Simulation summary

At the DFT (r2SCAN) level, hexagonal Sc4SnC2Bi in P-6m2, hexagonal shows a ΔEf of -0.78 eV atom⁻¹.
At the DFT (r2SCAN) level, orthorhombic ZrTiZnN in Cmcm, orthorhombic shows a ΔEf of -1.21 eV atom⁻¹.
At the DFT (r2SCAN) level, orthorhombic CaIrIn2Ga2 in Pmma, orthorhombic shows a ΔEf of -0.55 eV atom⁻¹.
According to DFT (r2SCAN), monoclinic Sr8Pd2Ga in Cm, monoclinic has a ΔEf of -0.26 eV atom⁻¹.
According to r2SCAN+rVV10, monoclinic K3NdHo2Te6 in C2/m, monoclinic has a ΔEf of -1.65 eV atom⁻¹.
According to DFT (r2SCAN), Ti3Co2Sn3 in P-62m has a ΔEf of -0.27 eV atom⁻¹.
According to DFT (r2SCAN), orthorhombic Zr4Ru3Rh in Pmmm, orthorhombic has a ΔEf of -0.73 eV atom⁻¹.
At the DFT (r2SCAN) level, hexagonal HfFe6P4 in P-6m2, hexagonal shows a ΔEf of -0.51 eV atom⁻¹.
According to r2SCAN+U, monoclinic Eu2ScMoO6 in P2_1/c, monoclinic has a ΔEf of -3.19 eV atom⁻¹.
According to DFT (r2SCAN), Sr2PtCuGa4 in Amm2 has a ΔEf of -0.60 eV atom⁻¹.
According to DFT (r2SCAN), orthorhombic Cs3PO3F2 in Fmm2, orthorhombic has a ΔEf of -2.66 eV atom⁻¹.
At the r2SCAN+rVV10 level, trigonal CsKCd2BiSb in P3m1, trigonal shows a ΔEf of -0.45 eV atom⁻¹.
According to DFT (r2SCAN), orthorhombic Ca3Y3Ni4 in Amm2, orthorhombic has a ΔEf of -0.13 eV atom⁻¹.
According to DFT (r2SCAN), cubic Ba2Mg6CuZn in Fm-3m, cubic has a ΔEf of -0.04 eV atom⁻¹.
At the r2SCAN+rVV10 level, tetragonal cadmium monosulfide (CdS) in I4/m, tetragonal shows a ΔEf of -0.65 eV atom⁻¹. Experimentally, CdS (α, wurtzite, P63mc) has a formation enthalpy of -34.5 kcal/mol (298 K).
At the DFT (r2SCAN) level, tetragonal V2CrGe in P4_2/mmc, tetragonal shows a ΔEf of -0.29 eV atom⁻¹.
According to r2SCAN+U, CoRh2TeO8 in Cmmm has a ΔEf of -1.10 eV atom⁻¹.
According to DFT (r2SCAN), monoclinic Mn2Pd3Sn in C2/m, monoclinic has a ΔEf of -0.51 eV atom⁻¹.
At the DFT (r2SCAN) level, YAu5 in F-43m shows a ΔEf of -0.47 eV atom⁻¹.
At the DFT (r2SCAN) level, monoclinic K6Mg2O5 in C2/m, monoclinic shows a ΔEf of -1.65 eV atom⁻¹.
According to DFT (r2SCAN), cubic Ta6FeAl in Pm-3, cubic has a ΔEf of -0.08 eV atom⁻¹.
According to DFT (r2SCAN), hexagonal Sr2Ag3Sn6 in P-62m, hexagonal has a ΔEf of -0.24 eV atom⁻¹.
According to DFT (r2SCAN), rhombohedral Y6UO12 in R-3, rhombohedral has a ΔEf of -3.83 eV atom⁻¹.
At the r2SCAN+rVV10 level, monoclinic Ta5NbTe12 in C2/m, monoclinic shows a ΔEf of -0.41 eV atom⁻¹.